ferroelectric LiNbO3 (space group R3c) by vdW-DF-cx (remark: doubtful: it includes the strain energy of another functional's geometry) => formation enthalpy -2.76 eV/atom [experiment: formation enthalpy = -1338 kJ/mol]
BaPbHf2O6 (space group P4/mmm), -0.8% biaxial strain in the (001) plane by DFT (r2SCAN) => orientationally averaged effective hole mass (harmonic average) 0.572 mₑ, strain-induced change in total energy 2.257 meV atom⁻¹, ⟨σ∥⟩ (tension positive) -3.216 GPa
CaPbTi2O6 (space group Pmm2), under uniaxial strain of -2.25% in the [010] direction by DFT (LDA) (remark: doubtful: it includes the strain energy of another functional's geometry) => strain-induced change in total energy 1.800 meV atom⁻¹
MoP (space group P6_3/mmc), (0001)-plane biaxial strain: +1% by SevenNet-l3i5 (machine-learned potential) => softest optical mode frequency at q = 0 (negative if unstable) 107.8 cm-1
Ga5Al2N7 (space group R-3m) by DFT (PBE) => effective mass of electrons 0.28 mₑ
PbHfO3 (space group Amm2), biaxially strained by +2.4% in the (100) plane, cell otherwise fixed by DFT (PBEsol) => effective mass of electrons 0.36 mₑ
V3Pb (space group P6_3/mmc) by DFT (LDA) => DOS within ~0.2 eV of EF 1.413 states/eV per atom
BaCaTi2O6 (space group Pmm2), under uniaxial strain of +4.5% in the [010] direction by GW (G0W0@PBE) => calculated band gap 3.36 eV